DFT results

1. InGaO3 (indium gallium oxide) (Cm, No. 8), (100) biaxial strain, ε = -1.5%: DFT (PBE) longest center-to-vertex distance in the Ga coordination polyhedron 2.153 Å, εzz (z normal to the (100) plane) 2.631 %